HfGe2MoTe3O2F16 [P1] by DD-r²SCANH with spin-orbit coupling → DD-r²SCANH Eg(min. direct) − Eg(fundamental) 0.00 eV
InLiRb2F6 [Fm-3m] by DD-r²SCANH with spin-orbit coupling → DD-r²SCANH Eg(min. direct) − Eg(fundamental) 0.00 eV
indium vanadate (InVO4) [I41/amd] by DD-r²SCANH with spin-orbit coupling → DD-r²SCANH Eg(min. direct) − Eg(fundamental) 0.00 eV
cadmium selenide (CdSe) [Pa-3] by DD-r²SCANH with spin-orbit coupling → DD-r²SCANH Eg(min. direct) − Eg(fundamental) 0.00 eV
LaCdAsSe [P3m1] by DD-r²SCANH with spin-orbit coupling → DD-r²SCANH Eg(min. direct) − Eg(fundamental) 0.19 eV
BeZnTe2 [Cmmm] by DD-r²SCANH with spin-orbit coupling → DD-r²SCANH Eg(min. direct) − Eg(fundamental) 0.59 eV
Be2HgSe3 [C2221] by DD-r²SCANH with spin-orbit coupling → DD-r²SCANH Eg(min. direct) − Eg(fundamental) 0.00 eV
Ag24OS7Br8 [P-1] by DD-r²SCANH with spin-orbit coupling → DD-r²SCANH Eg(min. direct) − Eg(fundamental) 0.00 eV
ZnMoO4 [I-4] by DD-r²SCANH with spin-orbit coupling → DD-r²SCANH Eg(min. direct) − Eg(fundamental) 0.00 eV
Cu3TaPo4 [P-43m] by DD-r²SCANH with spin-orbit coupling → DD-r²SCANH Eg(min. direct) − Eg(fundamental) 0.62 eV
ScLiS2 [R-3m] by DD-r²SCANH → DD-r²SCANH Eg(min. direct) − Eg(fundamental) 1.10 eV
InAl2Sb3 [P63mc] by DD-r²SCANH with spin-orbit coupling → DD-r²SCANH Eg(min. direct) − Eg(fundamental) 0.00 eV
B3ON2F [P212121] by DD-r²SCANH → DD-r²SCANH Eg(min. direct) − Eg(fundamental) 0.08 eV
InMg2CuSe4 [Cm] by DD-r²SCANH with spin-orbit coupling → DD-r²SCANH Eg(min. direct) − Eg(fundamental) 0.00 eV
TaGaCs2Se3S2 [C2] by DD-r²SCANH with spin-orbit coupling → DD-r²SCANH Eg(min. direct) − Eg(fundamental) 0.00 eV
KInO2 [R-3m] by DD-r²SCANH with spin-orbit coupling → DD-r²SCANH Eg(min. direct) − Eg(fundamental) 0.15 eV